DFT results

Neutral antisite Mg on the Cu sublattice (Mg_Cu) in CuMgSb [Cmc2₁, No. 36] (24-atom supercell) was studied in DFT-PBEsol, where its DOS within ~0.4 eV of EF equals 0.205 states/eV per atom. Pt2Sn3 [P63/mmc] was studied in DFT (LDA), where its DOS within ~0.4 eV of EF equals 0.323 states/eV per atom. Cu substituting for Au in Nb2Ru2Au [P4/mbm] (1 in 6) was studied in DFT-HSE06, where its DOS within ~0.4 eV of EF equals 0.447 states/eV per atom. Within GFN1-xTB (tight binding), W3S2 [I4/mmm] is found to have a DOS within ~0.4 eV of EF of 0.721 states/eV per atom. Neutral antisite Ga on the C sublattice (Ga_C) in GaTi₄C₂ [Cmcm, No. 63] (42-atom supercell) was studied in DFT-HSE06, where its DOS within ~0.4 eV of EF equals 0.366 states/eV per atom. Pb replacing Al (Pb_Al) in AlTi₃ [I4/mmm, No. 139] (substitution level 1/9) was studied in DFT-PBEsol, where its DOS within ~0.4 eV of EF equals 1.095 states/eV per atom. δ-SnAu [P6₃/mmc, No. 194] was studied in PBEsol+SOC, where its DOS within ~0.4 eV of EF equals 0.351 states/eV per atom. A neutral vacancy on the Ag sublattice (V_Ag) (site 5 of 5) in Sn₃GaAg₁₂ [P4/mmm, No. 123] (32-atom supercell) was studied in DFT-PBEsol, where its DOS within ~0.4 eV of EF equals 0.318 states/eV per atom. Neutral antisite P on the In sublattice (P_In) (4-fold site) in Al₂In₂N₃P [P3m1, No. 156] (32-atom supercell) was studied in r2SCAN+SOC, where its DOS within ~0.4 eV of EF equals 0.064 states/eV per atom. Neutral O at an interstitial site (Oᵢ) in Pd₄Hf₃ [R3̄, No. 148] (28-atom supercell) was studied in DFT-r2SCAN, where its DOS within ~0.4 eV of EF equals 0.558 states/eV per atom. Within GFN1-xTB (tight binding), Al substituting for Ti in TiS [P-6m2] (1 in 18) is found to have a DOS within ~0.4 eV of EF of 2.679 states/eV per atom. AuAg14Zn [Amm2] was studied in DFT-r2SCAN, where its DOS within ~0.4 eV of EF equals 0.242 states/eV per atom.